Simulation summary

Within a hydrogen-like model (on r2SCAN's band mass), Hᵢ in orthorhombic Na₃Cd₂SbO₆ (Fddd) (remark: a hydrogen-like estimate) is found to have a deepest defect level from the nearest band edge (DD-RSH-CAM) of 0.04 eV and an interstitial H donor level below the CBM (DD-RSH-CAM) of 0.04 eV. Within r2SCAN, rhombohedral ScAl₃O₆ (R3) is found to have a rigidity modulus of 127 GPa and a Young modulus of 322 GPa. hexagonal SrBe₃O₄ (P6₃22) was studied in HSE06, where its computed Eg (direct) equals 6.06 eV. monoclinic Cs₃Al₃Sb₄ (P2₁/c) was studied in r2SCAN, where its bulk elastic modulus equals 19 GPa. Within r2SCAN, rhombohedral ThNbC₂ (R3̄m) is found to have a V/N of 14.6 Å3/atom. monoclinic AgVMoTeO₈ (P2/c) was studied in r2SCAN, where its V/N equals 13.6 Å3/atom. Within LDA, orthorhombic ordered NiGe₀.₅Si₀.₅ (Pmn2₁) is found to have a net magnetization of 0.00 μ_B/atom. orthorhombic BaMg₅Ge₃ (Pnma) was studied in r2SCAN, where its net magnetization equals 0.00 μ_B/atom.